Computed values

PBEsol on HSE06 geometries predicts that the Ca_Ga–Sn_Ga pair in hexagonal GaN (charge +1, spin 1/2, about C1 symmetry, nucleus: Ca with 5 N at 2.19 to 2.96 Å, part of the defect, 2.24 Å from the atom with the most spin) has a quadrupole coupling eQVzz/h of ⁴³Ca of -1.16 MHz and a net spin on the atom (in its Voronoi cell) of 0.033 electrons.

HSE06 hybrid DFT gives Sn on Ta's site in ferroelectric LiTaO3 [R3c] (remark: the host's gap is unsure; not checked against measurements) a transition level above valence band (+1/-1) of 1.11 eV and a transition level below conduction band (+1/-1) of 4.32 eV.

r2SCAN on HSE06 geometries predicts that Sn on Hf's site next to interstitial Cu in monoclinic HfO2 [P21/c] (charge 0, spin 1/2, about C1 symmetry, nucleus: O with 2 Hf at 2.02 to 2.10 Å and 1 Sn at 2.15 Å, 2.15 Å from the atom with the most spin) (remark: this charge is never the stable one) has a quadrupole coupling eQVzz/h of ¹⁷O of 1.68 MHz and a net spin on the atom (in its Voronoi cell) of 0.077 electrons.

transition-state theory on rev-vdW-DF2//r2SCAN+rVV10 gives the reaction Al(CH3)3(g) → Al(CH3)2* + CH3* (dissociative adsorption; Al(CH3)2 goes to the In rest atom and CH3 to the In adatom) at an adatom and the nearest rest atom (bare In and bare In) on clean InN(0001)-(2×2) with In adatoms (periodic surface cell, 1.30 nm²) (remark: r2SCAN+rVV10 missed its lab check on barriers; this method's largest rise lies between other states) a log10 of the rate constant of crossing the barrier in s⁻¹ (from the adsorbed state, 400 °C) of 11.3, a log10 of the rate constant of crossing the barrier in s⁻¹ (from the adsorbed state, 550 °C) of 11.7 and a log10 of the rate constant of crossing the barrier in s⁻¹ (from the adsorbed state, 700 °C) of 12.0.

HSE06 hybrid DFT predicts that a single N-for-O substitution in an amorphous oxide with cation composition In:Ga:Zn = 1:1:2 (averaged over 3 sites where the replaced O was coordinated by 2 In and 2 Zn) (remark: a learned potential made the glass; not checked against measurements, and a related check on crystals missed) has a reaction energy of filling the O vacancy (negative if favourable) (from ½N2, charge +2 when empty and -1 when filled, Fermi level at the conduction band minimum) of -0.37 eV.

r2SCAN+rVV10 on r2SCAN geometries gives one impact of a neutral 50 eV Ar atom on reconstructed adsorbate-free β-Si3N4(0001) (incident 55° off normal, on a line 0.82 Å from N 0.5 Å below the top and 1.53 Å from Si 1.9 Å below the top, slab at 0 K, at peak force on the projectile) (remark: not checked against measurements; one trajectory, not a mean) a potential energy (relative to the slab at rest and the projectile far away) of 26.43 eV.

rev-vdW-DF2 predicts that CH2OH on Rh(211) at an initial Cp coverage of 1.7 nm⁻² (cell cross-section 1.78 nm^2) (remark: the search may have missed a lower arrangement of the layer) has a net Bader charge on the adsorbate of -0.12 e, a work function change on adsorption of -0.05 eV and a highest harmonic wavenumber of the adsorbate of 3278 cm-1.

r2SCAN meta-GGA predicts that Re [P63/mmc] (in tension along [2-1-10], other stresses relaxed) (remark: in r2SCAN the structure is unstable, or nearly so, even before it's strained) has a strain energy (at 1% tensile strain) of 2.1 meV/atom, a strain energy (at 2.5% tensile strain) of 12.4 meV/atom, a strain energy (at 5% tensile strain) of 42.1 meV/atom and a strain energy (at 7.5% tensile strain) of 77.8 meV/atom.

optB88-vdW//rev-vdW-DF2 gives AlH(CH3) on Al-terminated Al3Ta(110) with a preadsorbed CH3O density of 8.6 × 10¹⁴ cm⁻² (cell cross-section 1.4 nm^2) (remark: the same calculation in rev-vdW-DF2 missed its lab check on clean surfaces; the surface itself rearranges; the layer rearranges into a lower form than its reference; an adsorbed state may be short-lived; the layer has a lower arrangement that the search missed) a formation energy (against Al(s) and CH4(g)) of 0.40 eV and a change in adsorption energy from the clean surface (positive if weaker) of 0.44 eV.

r2SCAN+rVV10 predicts that lone zinc adatom on suspended monolayer 1H-MoSe2 with one oxygen dopant replacing an Se atom of the upper face (adsorption site on approach from below) (remark: this method missed its lab check) has a height above the sheet's mid-plane of -4.40 Å.

r2SCAN meta-GGA gives an O atom (bonded to 2 In and 2 Zn; 3.71 Å from the defect) at interstitial H (charge -1; as a hydroxyl; nearest metals Zn at 2.4 Å, Zn at 2.5 Å, In at 2.9 Å, Zn at 3.0 Å and In at 3.1 Å) in amorphous In-Zn-O with In:Zn = 1:2 (remark: not checked against measurements; a learned potential made the glass; it may ionize in a larger cell; metals trap two of the electrons, and in HSE06 such forms are almost never as stable as charge +1; includes a lasting rearrangement of the glass; without the cell's charged background, about 0.2 eV higher per unit of positive charge; with the core hole its sign may differ) an initial-state O 1s binding-energy shift (relative to its element's mean in the defect-free film) of -0.23 eV and an initial-state O 1s binding-energy shift (relative to the same atom without the defect) of -0.23 eV.

r2SCAN+rVV10 gives the removal of one surface atom as InBr(g) on Br-covered InP(110) at a coverage of 8.2 Br atoms/nm², starting from the clean surface (1.47 nm^2 surface supercell) (remark: not checked against measurements; a rebuilt layer, which a real surface needn't reach; an upper bound) a removal energy (at the easiest site found, with any ligands taken from the surface) of 3.03 eV.

HSE06 hybrid DFT gives the Al_Si–Sn_Si pair in quartz (O2Si) [No. 154] (total spin moment of 1 μB in the 0 charge state and 0 μB in the -1 charge state) (remark: the pair isn't bound at some charges; such energies were too low in their lab check) a vertical emission energy if radiative (electron capture at charge 0) of 5.01 eV, a vertical photoionization energy (electron release from charge -1) of 7.22 eV, a vertical emission energy if radiative (hole capture at charge -1) of 0.60 eV and a vertical photoionization energy (hole release from charge 0) of 2.82 eV.

HSE06 hybrid DFT predicts that F on C's site next to Si on C's site in 4H-SiC [P63mc] (4H polytype, charge 0, spin 1/2, on the quasi-cubic site of C and the quasi-cubic site of C, about C1 symmetry, nucleus: Si with 4 Si at 2.17 to 2.21 Å, part of the defect, 3.51 Å from the atom with the most spin) (remark: the isotropic part lacks core polarization) has an isotropic ²⁹Si hyperfine coupling a of -12.6 MHz and an axial ²⁹Si hyperfine coupling b (A∥ = a + 2b) of -2.05 MHz.

r2SCAN molecular dynamics gives a recoiling O atom in MgO [Fm-3m] (bonded to 6 Mg, 184-atom cell at 0 K, kicked about 3° off [211], 33° from pointing at a bonded neighbour, on a line that passes 1.1 Å from the Mg atom 1.8 Å ahead) (remark: not checked against measurements) an energy stored in the relaxed damage (after a recoil of 42.8 eV) of 10.10 eV.

HSE06 hybrid DFT gives Fe on Si's site near the interface of pseudomorphic Si0.75Ge0.25 on Si(001) (2.1 Å into the Si0.75Ge0.25 from interface 1, at a site bonded to 4 Si) (remark: one site in one model) a net spin moment (charge state -2) of 4 μB, a length of the Fe atom's shortest bond, to Si (charge state -2) of 2.364 Å, an intrinsic atomic orbital (IAO) charge of the Fe atom (charge state -2) of 0.90 e and a largest Hirshfeld spin of one atom, on Fe (charge state -2) of 3.34 μB.

RPBE on rescaled rev-vdW-DF2 geometries predicts that atomic F on the Mo/Si-terminated tetragonal MoSi2(110) surface (1.9 F atoms per nm², energetically preferred site) (remark: the same calculation in rev-vdW-DF2 missed its lab check on pure metals) has an adsorption energy (F taken from gaseous HF minus ½ H2, negative if exothermic) of -0.81 eV.

ωB97M-V/SMD//B3LYP-D4 gives the second intermediate in the aqueous cleavage of the Si-N bond of Si(OH)3-NHSi(OH)3 (a cluster model of silicon nitride) by HF2⁻ with NH4⁺ (3 further explicit waters, etchant at 1 mol/L, its parts already together, associative path; at this point: adduct) a Si-N Wiberg bond order (bond to the leaving group) of 0.39, an intrinsic atomic orbital charge on the central Si of 1.91 e, an intrinsic atomic orbital charge on the leaving N of -0.97 e and a Si-F Wiberg bond order (new bond) of 0.53.

PW6B95-D3(BJ)//ωB97X-D3(BJ) gives the gas-phase protolysis Co(EtCp)2 + HCl → Co(EtCp)Cl + EtCpH (EtCpH: 1-ethylcyclopentadiene) (remark: the same calculation in ωB97M-V missed its lab check on activation energies; part of the path wasn't followed, so the barrier may be higher) an activation enthalpy at 298 K (from separated reactants, quartet path) of 55.2 kJ/mol.

HSE06 ΔSCF on r2SCAN+rVV10 geometries gives an N atom (in C4H13N2Si; bonded to 2 C and Si) of the adsorbed product of the step O-H* + SiH(NMe2)3 → O-SiH(NMe2)2* + HNMe2 on hydroxylated wurtzite ZnO(10-10), with 3.0 terminal OH, 3.0 bridging OH and 3.0 H2O per nm² (coverage 0.75 per nm²) (remark: its lab check passed, but had no case like this; the product may have lower forms) a core-level N 1s binding energy (from the vacuum level of the adsorbate-free surface, calibrated to one measured line) of 403.34 eV.

rev-vdW-DF2 gives SiH3N(CH3)2 adsorbed on Si-terminated MnP-type RhSi(011) (axes b < a < c) precovered with 3.8 CH2CHCH2 per nm² (cell cross-section 1.58 nm^2) (remark: the layer rearranges into a higher form than its reference, and a lower one may exist; an adsorbed state may be short-lived; it may split as it lands; the layer has a lower arrangement that the search missed) a net Bader charge on the adsorbate of 0.02 e, a work function change on adsorption of -0.05 eV and a highest harmonic wavenumber of the adsorbate of 3056 cm-1.

TASK on r2SCAN geometries gives Si3Ge (space group P-4m2) in which Al replaces 0.521% of the Si atoms (1.9×10²⁰ cm⁻³) (chemically ordered alloy, neutral supercell dopants, site coordinated by 2 Si + 2 Ge, host r2SCAN lattice constants, mm2 site symmetry, SOC neglected) (remark: the same calculation in HSE06 missed its lab check; another form is close in energy, and other methods may prefer it) an optical effective mass (undoped host with as many holes in rigid bands) of 0.286 m_e and a unscreened plasma energy (undoped host with as many holes in rigid bands) of 0.952 eV.

HSE06 hybrid DFT gives Ti on Zr's site next to interstitial O in monoclinic ZrO2 [P21/c] (charge +1, spin 1/2, about C1 symmetry, nucleus: Ti with 7 O at 1.87 to 2.35 Å, part of the defect, 2.98 Å from the atom with the most spin) (remark: transition-metal guests' couplings missed their lab check) a principal ⁴⁷Ti hyperfine value (smallest in size) of 0.58 MHz, a principal ⁴⁷Ti hyperfine value (middle in size) of 0.68 MHz, a principal ⁴⁷Ti hyperfine value (largest in size) of 0.93 MHz and a core-polarization part of the isotropic ⁴⁷Ti hyperfine coupling of -0.37 MHz.

RPBE//r2SCAN+rVV10 predicts that the etch step (*Ge)2(*GeH)Ge• + CHF3(g) → (*Ge)2(*GeH)GeF + CHF2(g) (the dangling bond taking F from CHF3) on (2×1)-reconstructed Ge(100) surface with each dimer atom capped by a single H (supercell cross-section 1.28 nm²) (remark: r2SCAN+rVV10 missed its lab check on barriers; semilocal DFT tends to lower or remove radicals' barriers) has an activation barrier (from the adsorbed state) of 1.15 eV, a transition-state energy (relative to the separated reactants) of 1.30 eV, a reverse barrier (from the adsorbed products) of 0.53 eV and an overall barrier (largest rise from any state to a later one, desorption included) of 1.30 eV.

r2SCAN+rVV10 with HSE06 band edges + a hydrogenic model with r2SCAN's band mass predicts that Li_i in 3R-MoS2 (under the most favourable growth conditions for the dopant, Δμ_Li = -1.65 eV relative to the elemental phase) (remark: a lower state may be missing; not checked against measurements) has a formation energy with Fermi level at valence band top (charge 0) of 1.00 eV.

PW6B95-D3(BJ)//ωB97X-D3(BJ) gives an intermediate of the gas-phase ligand exchange Ir(EtCp)(cod) + AlCl3 → Ir(cod)Cl + Al(EtCp)Cl2 (singlet, with both the old and the new bonds; cod: 1,5-cyclooctadiene) (remark: not checked against measurements) an enthalpy at 298 K relative to the separated reactants of -32.1 kJ/mol.

RPBE on rescaled r2SCAN geometries gives an extra C atom in amorphous Ta2N (in one cell, at the most stable site, with nearby atoms Ta 2.18, Ta 2.21, Ta 2.29, Ta 2.41, Ta 2.43, Ta 2.53, Ta 2.73 Å away, without zero-point energy) (remark: not checked against measurements; a most stable site has a host atom moved to another place, and a lower one may have been missed; a learned potential made the glass) a solution energy at the most stable site (per atom, from diamond) of -1.09 eV.

RPBE//r2SCAN+rVV10 gives the reaction NH3(g) + CH3* → NH2* + CH4(g) (exchange with a surface group; the molecule's H atom bonds to the surface group's C atom, and the rest of the molecule stays on the surface) at a surface Sc atom next to N on otherwise clean GaN(10-10) surface (neighbouring N capped by H, 1.32 nm² simulation cell) (remark: not checked against measurements) an adsorption energy before reaction (negative if bound) of -1.07 eV, a reaction energy (from the separated reactants to the separated products) of -1.81 eV, a reaction energy (from the separated reactants to the adsorbed products, before desorption) of -1.74 eV and a desorption energy of the gaseous product of -0.07 eV.

rev-vdW-DF2//r2SCAN+rVV10 gives the removal of one surface atom as Pd(g) on F/Pd(111) with 22.9 F atoms nm⁻² adsorbed on the originally clean surface (0.79 nm^2 surface supercell) (remark: not checked against measurements; a rebuilt layer, which a real surface needn't reach; an upper bound; its electronic state is in doubt; r2SCAN+rVV10's magnetism here may be an artefact) a removal energy (at the easiest site found, with any ligands taken from the surface) of 4.02 eV.

HSE06 hybrid DFT predicts that an O vacancy near the interface of HfO2 on Ge(001) (3.4 Å into the amorphous HfO2 from interface 1, the upper (001) face of Ge against HfO2, at a site bonded to 3 Hf) (remark: one site in one model; includes a wider rearrangement of the stack; the defect moves or rebonds away from this site; a lower structure may be missing; this method missed its lab check) has a transition level above valence band of Ge (+2/0) of 0.51 eV, a transition level below conduction band of Ge (+2/0) of 0.15 eV, a transition level above valence band of amorphous HfO2 (+2/0) of 2.42 eV and a transition level below conduction band of amorphous HfO2 (+2/0) of 3.13 eV.

rev-vdW-DF2 predicts that AlCl2I adsorbed on the Al/Cu-terminated (101) surface of θ-CuAl2 (remark: this method missed its lab check on binding energies) has a harmonic free energy of adsorption at 10 Pa (200 °C) of -0.41 eV, a harmonic free energy of adsorption at 10 Pa (300 °C) of -0.15 eV and a harmonic free energy of adsorption at 10 Pa (400 °C) of 0.10 eV.

r2SCAN+rVV10 gives a shorted capacitor of wurtzite Al0.75Y0.25N (0001) between Ni(111) electrodes (8 cation planes thick, ordered alloy with zigzag chains of the rarer cation, fcc Ni strained to fit the film, abrupt single-domain model, planes counted from the interface that the polarization points away from) (remark: not checked against measurements) an out-of-plane polar cation-anion offset in cation plane 1 of 0.57 Å, an out-of-plane polar cation-anion offset in cation plane 2 of 0.58 Å, an out-of-plane polar cation-anion offset in cation plane 3 of 0.58 Å, an out-of-plane polar cation-anion offset in cation plane 4 of 0.58 Å, an out-of-plane polar cation-anion offset in cation plane 5 of 0.58 Å and an out-of-plane polar cation-anion offset in cation plane 6 of 0.59 Å.